DFT results

BaCrSb2 (I4/mmm), -2.25% uniaxial strain along [001], other dimensions held; SevenNet-0 (machine-learned potential); E(ε) − E(0): 2.334 meV atom⁻¹; uniaxial stress (tension positive): -1.167 GPa
polar orthorhombic hafnium oxide (Pca2₁); PBEsol0; computed lowest direct bandgap: 6.988 eV; vs experiment: HfO2 (phase not stated): smallest direct gap = 5.9 eV
PdTe (palladium monotelluride) (R-3m); PBE+D3(BJ); volumetric mass density: 8.843 g/cm³; avg. NN distance r_NN: 2.612 Å; length of lattice vector a: 4.003 Å; unit cell dimension c: 19.00 Å; avg. NN distance at the Pd site (6 neighbors): 2.652 Å; vs experiment: PdTe (kotulskite, nickeline type, P63/mmc): density = 9.18 g/cm³
Hf₃VS₈ (P-3m1), (0001)-plane biaxial strain: +1%; rVV10; length of lattice vector a: 3.634 Å; unit cell dimension c: 22.95 Å; volumetric mass density: 5.333 g/cm³; avg. NN distance r_NN: 2.537 Å; d_min(Hf–first shell): 2.561 Å; maximum first-shell Hf–neighbour separation r_max: 2.562 Å
ordered In₀.₅Al₁.₅O₃ (Cm), lattice parameters set to InGa₃O₆ values; LAK; CBM effective mass: 0.35 m₀
Ta₂O₅ (tantalum pentoxide) (I4/mmm); GGA-PBE; lowest optical phonon frequency at Γ (imaginary shown as negative): -174.5 cm-1; average high-frequency dielectric constant: 4.164; long-wavelength index of refraction (isotropic average): 2.041; vs experiment: Ta2O5 (phase not stated): electronic permittivity = 4.84 (from refractive index squared), refractive index = 2.24 (single crystal, at 514.5 nm)
MgLu₂O₄ (I4/mmm); GGA-PBEsol; volume per atom: 11.4 Å³ per atom
NaPt₃B (P6/mmm); PW91; computed band-gap energy: 0.00 eV
ordered SrHf₀.₅Zr₀.₅O₃ (P4/mcc); GGA-PBEsol; volumetric mass density: 6.609 g/cm³; avg. NN distance r_NN: 2.174 Å; length of lattice vector a: 5.726 Å; unit cell dimension c: 8.290 Å
MnP-type tungsten phosphide, at a pressure of 6 GPa; GGA-PBEsol; density of states within about 0.2 eV of the Fermi energy: 0.404 states/eV per atom
ordered Hf₀.₅Zr₀.₅O₂ (Pc), (001)-plane biaxial strain: +3%; GLLB-SC (remark: doubtful); CBM effective mass: 1.79 m₀
Cu₂PtNi (P3m1); GGA-PBE; formation enthalpy: 0.00 eV/atom
ordered Ba₀.₅Sr₀.₅HfO₃ (Fm-3m), (001)-plane biaxial strain: -2.4%; r²SCAN; computed band-gap energy: 4.21 eV
CaF2-type PtGa₂; GGA-PBEsol; elastic modulus C44: 29.64 GPa; VRH Poisson's ratio: 0.416; longitudinal wave velocity of the polycrystalline aggregate: 3.928 km/s; polycrystalline shear wave velocity: 1.490 km/s; Debye temperature derived from elastic moduli: 194.3 K
MoSTe, two-dimensional crystal; r²SCAN; average in-plane Young's modulus of the sheet: 97.05 N/m
YSc₂AlN₄ (Pm), lattice parameters set to YGa₂AlN₄ values; GGA-PBE; CBM effective mass: 0.96 m₀